r²SCAN+rVV10 gives ordered GaP0.25As0.75 [Amm2] (-3% (001) biaxial strain) a harmonic mean of the directional hole effective masses of 0.161 mₑ, a strain-induced change in total energy of 17.38 meV/atom and a mean in-plane normal stress in the tension-positive convention of -4.417 GPa.
GGA-PBE predicts that Tl3AsS3 [R3m] has a harmonic mean of the directional hole effective masses of 0.382 mₑ.
r²SCAN gives CdAl4O7 [C2/c] (+2.4% uniaxial deformation along [100]) (remark: doubtful) a harmonic mean of the directional hole effective masses of 1.543 mₑ.
GGA-PBEsol predicts that ordered Mg0.5Cd0.5Te [R3m] (-3% (0001) biaxial strain) has a harmonic mean of the directional hole effective masses of 0.253 mₑ, a strain-induced change in total energy of 13.52 meV/atom and a mean in-plane normal stress in the tension-positive convention of -2.117 GPa.
MS2 predicts that cubic CaSnO3 (remark: doubtful) has a harmonic mean of the directional hole effective masses of 1.036 mₑ.
TPSS gives Ba2SnTiO6 [P4/mmm] (-3% (001) biaxial strain) (remark: doubtful) a harmonic mean of the directional hole effective masses of 1.361 mₑ.
PBE+D3 gives cubic LaAlO3 [Pm-3m] (+1.5% uniaxial strain along [110]) a harmonic mean of the directional hole effective masses of 0.913 mₑ, a strain-induced change in total energy of 2.585 meV/atom and a uniaxial tensile stress (negative in compression) of 5.046 GPa.
vdW-DF-C09 predicts that Al4Se3S [P3m1] has a harmonic mean of the directional hole effective masses of 0.422 mₑ.
r²SCAN predicts that La2LuAlO6 [Pm] (remark: doubtful) has a harmonic mean of the directional hole effective masses of 2.253 mₑ.
LAK gives Li7TaO6 [R3] a harmonic mean of the directional hole effective masses of 1.201 mₑ.
GGA-PBE predicts that GaAl2Sb3 [Imm2] (+1% uniaxial deformation along [010]) has a harmonic mean of the directional hole effective masses of 0.104 mₑ, a strain-induced change in total energy of 0.696 meV/atom and a uniaxial tensile stress (negative in compression) of 0.746 GPa.
GGA-PBEsol gives a sheet of PbCdBr4 a harmonic mean of the directional hole effective masses of 1.104 mₑ.
GGA-PBE gives HgPtF6 [R-3m] (remark: doubtful) a harmonic mean of the directional hole effective masses of 4.600 mₑ.
GGA-PBE predicts that InBN2 [P3m1] has a harmonic mean of the directional hole effective masses of 0.398 mₑ.
PBE+D3(BJ) gives Ga8Te2Se5S [P3m1] (-0.5% uniaxial deformation along [11-20]) a harmonic mean of the directional hole effective masses of 0.272 mₑ, a strain-induced change in total energy of 0.192 meV/atom and a uniaxial tensile stress (negative in compression) of -0.408 GPa.
GGA-PBEsol predicts that ordered Ge0.5Si0.5O2 [P21/c] (ε = +2% along [001], all other strain components zero) has a harmonic mean of the directional hole effective masses of 1.292 mₑ, a strain-induced change in total energy of 4.406 meV/atom and a uniaxial tensile stress (negative in compression) of 7.893 GPa.
r²SCAN+rVV10 gives cubic ZrO2 [Fm-3m] (at 9 GPa) a harmonic mean of the directional hole effective masses of 0.702 mₑ.
r²SCAN gives GeSiC2 [P3m1] a harmonic mean of the directional hole effective masses of 0.536 mₑ.
GGA-PBEsol predicts that ScAlO3 [R32] ((11-20) biaxial strain, ε∥ = +1.5%, ε⊥ = 0) (remark: doubtful) has a harmonic mean of the directional hole effective masses of 1.817 mₑ.
GGA-PBE predicts that tetragonal perovskite BaTiO3 (-1.2% (110) biaxial strain) (remark: doubtful) has a harmonic mean of the directional hole effective masses of 1.252 mₑ.
GGA-PBE gives Y3Sc2InN6 [P3m1] (-1% (0001) biaxial strain) a harmonic mean of the directional hole effective masses of 0.431 mₑ, a strain-induced change in total energy of 3.416 meV/atom and a mean in-plane normal stress in the tension-positive convention of -3.997 GPa.
GGA-PBE gives K5NaSe3 [P-62m] a harmonic mean of the directional hole effective masses of 1.580 mₑ.
GGA-PBEsol gives GeSi2O6 [C2/c] (in the SnSi2O6 lattice) (remark: doubtful) a harmonic mean of the directional hole effective masses of 3.576 mₑ.
GGA-PBEsol predicts that TaBiV2O10 [P4] (remark: doubtful) has a harmonic mean of the directional hole effective masses of 1.642 mₑ.
revTPSS predicts that ordered Sn0.125Si0.875C [R3m] (applied [0001]–[1-100] shear of +1.2%) has a harmonic mean of the directional hole effective masses of 0.595 mₑ.
GGA-PBEsol gives CaSrSn2O6 [P4/mmm] (at 3 GPa) (remark: doubtful) a harmonic mean of the directional hole effective masses of 1.022 mₑ.
GGA-PBEsol predicts that Bi2FeAlO6 [R3] (+1% (0001) biaxial strain) (remark: not the ground state; doubtful: two programs disagree under PBEsol) has a harmonic mean of the directional hole effective masses of 4.111 mₑ.
GGA-PBE gives Zn2BiNbN4 [Pm] a harmonic mean of the directional hole effective masses of 0.661 mₑ.
r²SCAN gives HfZr2TiO8 [Cmm2] a harmonic mean of the directional hole effective masses of 2.053 mₑ.
GGA-PBE predicts that La3AlO6 [R-3] (remark: doubtful) has a harmonic mean of the directional hole effective masses of 2.453 mₑ.
r²SCAN predicts that 2H-SiC [P63mc] (-1% uniaxial deformation along [0001]) has a harmonic mean of the directional hole effective masses of 0.595 mₑ, a strain-induced change in total energy of 1.894 meV/atom and a uniaxial tensile stress (negative in compression) of -5.800 GPa. Experimentally, unstrained SiC (6H, P63mc) has a hole mass of 1 m_e.
GGA-PBEsol gives Sr3HfZr2O9 [P4/mmm] (-1% uniaxial deformation along [001]) (remark: doubtful) a harmonic mean of the directional hole effective masses of 1.221 mₑ.